DFT results

When GaBiAl₂O₆ (gallium bismuth aluminum oxide) in R3 ((1+1) SL) is calculated with DFT-HSE06, the atomic volume is 10.1 Å3/atom. When YAlO3 (Pnma) is measured, the refractive index is 1.938 (at 589 nm) and the size of the birefringence is 0.017 (single crystal, at 589 nm). When cubic perovskite YAlO3 in Pm-3m is calculated with DFT-PBEsol, the k (193 nm) is 1.471, the direction-averaged n(0) is 2.164 and the birefringence Δn (n_e − n_o) is 0.000. When intermetallic Co₂Cu₂NiAg in Cm ((2+2) SL) is calculated with PET-OMat-S (machine-learned potential), the atomic volume is 12.3 Å3/atom. When NiAs-type AlAs in P6₃/mmc is calculated with DFT (LDA), the mean density of states in a window of roughly ±0.4 eV centred on E_F is 0.239 states/eV per atom. When FeRuP₂ (iron ruthenium phosphide) in Imm2 is calculated with DFT-PBEsol, the mean density of states in a window of roughly ±0.4 eV centred on E_F is 0.591 states/eV per atom. We ran v2-sregTM on intermetallic Au₃Sn in Imm2 and found that its mean density of states in a window of roughly ±0.4 eV centred on E_F is 0.339 states/eV per atom. We ran rev-vdW-DF2 on a free-standing 2D crystal of HfSSe (bilayer, parallel stacking, Se over Hf) (remark: doubtful) and found that its IP is 5.88 eV. When ordered Hf₀.₅Ti₀.₅V₃ in P2₁/m ((2+2) SL) is calculated with DFT-PBEsol, the mean density of states in a window of roughly ±0.4 eV centred on E_F is 1.560 states/eV per atom. As measured, ZnSe (F-43m) has a bulk modulus of 59.5 GPa (cubic, single crystal, 298 K, from single-crystal elastic constants at constant E). We ran DFT-r2SCAN on zinc-blende ZnSe and found that its bulk modulus K is 66 GPa. When Fe4Pt6CoNi in P4/mmm (2 + 2 superlattice) is calculated with DFT-HSE06 (remark: doubtful: it includes the strain energy of another functional's geometry), the formation energy from the elements is -0.48 eV per atom. When Hf₂TaNbSi₂ (hafnium tantalum niobium silicide) in Pma2 ((2+2) SL) is calculated with DFT-r2SCAN, the density is 11.04 g/cm3, the average nearest-neighbor distance ⟨d_NN⟩ is 2.657 Å, the lattice parameter along the a axis is 5.145 Å, the b lattice parameter is 6.348 Å, the unit-cell parameter c is 12.65 Å and the average distance d_avg from Ta to the 15 nearest atoms is 3.087 Å. When intermetallic BaAg₂ in P6/mmm is calculated with DFT-HSE06, the computed band gap E_g is 0.00 eV. We ran DFT-r2SCAN on TaNbPd in P4/nbm (2 + 2 superlattice) and found that its mean density of states in a window of roughly ±0.4 eV centred on E_F is 0.870 states/eV per atom. We ran revTPSS on intermetallic Ta₂Pd in P4/nmm and found that its atomic volume is 16.7 Å3/atom. When intermetallic Hf₂Al₃ in Fdd2 is calculated with BEEF-vdW, the formation energy from the elements is -0.43 eV per atom. When AuAgBa₄O₄F₂ in C2/m is calculated with DFT-HSE06, the formation energy from the elements is -2.37 eV per atom.